monoclinic SbSeS in Cm, No. 8 by LDA (remark: doubtful: it includes the strain energy of another functional's geometry) → excess enthalpy over a mechanical mixture of C2/m SbSe2 and C2/m SbS2 8.436 meV atom⁻¹